Calculated properties

With LDA, we obtain for BiInMnZr$_{6}$ (space group P$\bar{6}$) an average DOS within approximately ±0.4 eV of the Fermi level of 1.062 states/eV per atom.
With optB88-vdW, we obtain for As substituting for Sn (next to 2 Si and 2 Sn) in SiSn (space group P1) (1 in 16) an average DOS within approximately ±0.4 eV of the Fermi level of 0.194 states/eV per atom.
With HSEsol, we obtain for a neutral missing iridium atom (v$_{Ir}$) (site 2 of 3) in Ir$_{3}$Ru$_{3}$W$_{2}$ (space group Pm) (32-atom host supercell) an average DOS within approximately ±0.4 eV of the Fermi level of 0.403 states/eV per atom.
With PBEsol, we obtain for V9W2 (space group C2/m) an average DOS within approximately ±0.4 eV of the Fermi level of 1.385 states/eV per atom.